Task: estimate the harmonic transition-state theory on RPBE//rev-vdW-DF2 result for the reaction SiHCl3* → SiHCl2* + Cl* on Si-terminated tetragonal MoSi2(112) precovered with 8.1 Cl per nm² (1.24 nm² cell) (remark: the surface itself rearranges; the layer has a lower arrangement that the search missed; the layer rearranges into a higher form than its reference, and a lower one may exist; may include a further rebuilding of the surface; the reactant is unbound in this method, so this means little).
Answer: log10 of the rate constant of the forward reaction in s⁻¹ at 200 °C -27.6, log10 of the rate constant of the forward reaction in s⁻¹ at 300 °C -20.8 and log10 of the rate constant of the forward reaction in s⁻¹ at 400 °C -15.9

Q: What does harmonic transition-state theory on rev-vdW-DF2 give for the dissociation of adsorbed Si3H8 into adsorbed SiH3SiH2 and SiH3 on Si-terminated NiSi2(111) with 8.7 preadsorbed Cl atoms per nm² (slab cell with a surface area of 1.15 nm²) (remark: this method missed its lab check on clean surfaces' barriers; the surface itself rearranges; no saddle, and the path may rise further)?
A: The log10 of the rate constant of the forward reaction in s⁻¹ at 200 °C is -15.2, the log10 of the rate constant of the forward reaction in s⁻¹ at 300 °C is -10.1, the log10 of the rate constant of the forward reaction in s⁻¹ at 400 °C is -6.5 and the log10 of the probability of reaction per impinging gas molecule at 300 °C, provided the layer does not block it is -23.4.

Q: What does harmonic transition-state theory on optB88-vdW//rev-vdW-DF2 give for the reaction Ti(N(CH3)2)3(Cp)* + H* → Ti(N(CH3)2)2(Cp)* + HN(CH3)2* on Si-terminated C54-TiSi2(111) precovered with 13.2 H per nm² (1.82 nm² cell) (remark: the same calculation in rev-vdW-DF2 missed its lab check on clean surfaces' barriers; the surface itself rearranges; the layer rearranges into a lower form than its reference; the layer has a lower arrangement that the search missed; the barrier may be too high, as the path starts above the reactants' lowest state; the layer rearranges into a higher form than its reference, and a lower one may exist; the search may have missed a lower arrangement of the layer; may include a further rebuilding of the surface; the barrier may be too low, as DFT didn't follow the whole path; a lower path may have been missed; DFT didn't follow the whole path; may be too fast, as any rise to the separated fragments isn't counted)?
A: The log10 of the forward reaction rate per site in s⁻¹ at unit coverages and 200 °C is -22.8, the log10 of the forward reaction rate per site in s⁻¹ at unit coverages and 300 °C is -17.0 and the log10 of the forward reaction rate per site in s⁻¹ at unit coverages and 400 °C is -12.8.

Task: estimate the harmonic transition-state theory on r²SCAN+rVV10//rev-vdW-DF2 result for the dissociation step *(CH3)3CNH2 → *CH3C(CH3)CH3 + *NH2 on the (100) facet of HfN terminated by both Hf and N (remark: the same calculation in rev-vdW-DF2 missed its lab check on barriers).
Answer: log10 of the rate constant of the forward reaction in s⁻¹ at 200 °C 2.2, log10 of the rate constant of the forward reaction in s⁻¹ at 300 °C 4.2, log10 of the rate constant of the forward reaction in s⁻¹ at 400 °C 5.6, 300 °C reverse rate constant per site at unit coverages, log10(k/s⁻¹) -6.5 and log10 of the reactive sticking probability at 300 °C -0.7